[PBEsol on HSE06 geometries] ferroelectric orthorhombic hafnium oxide, complex of Si at the Hf position and Si at the Hf position, charge +1, spin 1/2, about C1 symmetry, nucleus: Si with 5 O at 1.69 to 1.81 Å, part of the defect, 1.81 Å from the atom with the most spin (remark: a lower, rearranged state exists; the electron may be partly the host's own): net spin on the atom (in its Voronoi cell) = -0.010 electrons
[rev-vdW-DF2] atomic H adsorbed on Al/Ni-terminated NiAl(110) precovered with 14.9 H per nm², 0.94 nm² cell (remark: this method missed its lab check on clean surfaces; the layer rearranges into a higher form than its reference, and a lower one may exist): formation energy (against H2(g)) = -0.11 eV, change in adsorption energy from the clean surface (positive if weaker) = 0.19 eV